First-principles data

Task: estimate the r²SCAN result for KMnCuAs2 (potassium manganese copper arsenide) in #119.
Answer: site moments (Mn) 3.50 μB, site moments (Cu) -0.13 μB and site moments (As) -0.18 μB

Q: What does r²SCAN give for CaSc2S3 (calcium scandium sulfide) in #164?
A: The formation energy is -2.21 eV per atom.

Task: estimate the r²SCAN result for CsAgTiO3 (cesium silver titanium oxide) in #15.
Answer: calculated band gap 2.23 eV

Task: estimate the r²SCAN+rVV10 result for GeN2H4F2 in #12.
Answer: hole mass (along b) 0.38 m_e and hole mass (at 29° from [101]) 36 m_e

Task: estimate the r²SCAN result for strontium pyroniobate in #63.
Answer: electrons per atom (filled shells, Nb 4d) 2.5, band centre from the valence band top (filled shells, Nb 4d) -3.65 eV, electrons per atom (filled shells, O 2p) 5.0 and band centre from the valence band top (filled shells, O 2p) -2.18 eV

Q: What does r²SCAN+rVV10 give for Cs4LaI7 (cesium lanthanum iodide) in #12?
A: The band centre from the valence band top (filled shells, I 5p) is -1.13 eV.

Task: estimate the r²SCAN+U result for MgCr4O8 (magnesium chromium oxide) in #166.
Answer: spin polarisation of current -29 %

Task: estimate the r²SCAN result for Li3Zr4F19 (lithium zirconium fluoride) in #2.
Answer: energy above hull 21 meV/atom, cohesive energy 5.54 eV/atom and density 3.61 g/cm³

Q: What does r²SCAN give for Gd2MoO3(SeO3)3 in P-1?
A: The bulk over shear modulus is 2.09, the longitudinal sound speed is 4.74 km/s, the transverse sound speed is 2.56 km/s, the mean sound speed is 2.86 km/s, the Debye temperature is 357 K and the minimum lattice thermal conductivity is 0.97 W/(m K).

Q: What does r²SCAN give for Y2Ti4In3C3 (yttrium titanium indium carbide) in #15?
A: The nearest neighbours (Ti–C) is 2.14 Å, the nearest neighbours (Y–C) is 2.48 Å and the nearest neighbours (In–In) is 2.86 Å.

Q: What does r²SCAN give for ordered Mg0.6Zn0.4 in #71?
A: The states at the Fermi level per eV per atom of its element (Zn 3d) is 0.004.

Q: What does r²SCAN give for NaEuAs2O7 in C2?
A: The calculated least direct gap is 0.73 eV.